Calculated properties

orthorhombic tridymite (SiO2) [C2221], +1% uniaxial strain along [001]
functional: non-SCC DFTB (tight binding)
E$_{strained}$ − E$_{unstrained}$: 0.148 meV atom⁻¹
uniaxial stress (+ tensile, − compressive): 0.318 GPa